Computed values

Compound; System; Theory; Remark; Shortest In-Ru distance from the solute [Å]; Shortest In-Ti distance from the solute [Å]; Shortest In-N distance from the solute [Å]; Bader charge of the In solute [e]; Hirshfeld magnetic moment of the In solute [μB]; Voronoi volume of the In solute [Å³]
In at the coincidence interface of Ru(0001) with Ti-terminated TiN(111); most stable site, one solute atom per 1.01 nm², matched at 16:13 surface cells, rotated by 13.9°, TiN strained by 0.3% and 0.3%; r2SCAN; an idealized interface, with no sites tried inside the TiN; 2.72; 2.78; 3.65; 0.09; 0.00; 15.5